At the r2SCAN level, cubic Pd3Se4 in Fd-3m, no. 227 shows a magnetic moment of 0.0 μB per atom.
According to r2SCAN, monoclinic AgTaS3 in Cc, no. 9 has a magnetic moment of 0.0 μB per atom.
At the r2SCAN+rVV10 level, orthorhombic Mn3CoSb5 in Cmc2_1, no. 36 shows a magnetic moment of 1.1 μB per atom.
According to r2SCAN, tetragonal CoSnSi2 in P4/mmm, no. 123 has a magnetic moment of 0.3 μB per atom.
At the r2SCAN level, orthorhombic Mn3RhN in Amm2, no. 38 shows a magnetic moment of 0.0 μB per atom.
At the r2SCAN+U level, Sr2CuSbO6 in Fm-3m shows a magnetic moment of 0.0 μB per atom.
According to r2SCAN, InZrN in P-4m2 has a magnetic moment of 0.0 μB per atom.
At the r2SCAN level, trigonal V4MnIr in P3m1, no. 156 shows a magnetic moment of 0.0 μB per atom.
At the r2SCAN+rVV10 level, tetragonal ZnSnSe2 in I4/mcm, no. 140 shows a magnetic moment of 0.0 μB per atom.
At the HSE06 level, orthorhombic MgSi2O5 in Pmmn, no. 59 shows a magnetic moment of 0.0 μB per atom.
At the r2SCAN+rVV10 level, monoclinic HgCd2BeTe4 in P2_1, no. 4 shows a magnetic moment of 0.0 μB per atom.
At the r2SCAN level, Ti7Ge in Cm shows a magnetic moment of 0.0 μB per atom.